When orthorhombic SrZnOTe (space group Cmc2_1, #36) is calculated with DFT-PBEsol, the formation energy is -1.60 eV/atom.

We ran r2SCAN+SOC on Sr2Y2NaAgSe6 (space group Amm2) (remark: doubtful: it includes the strain energy of another functional's geometry) and found that its formation energy is -1.83 eV/atom.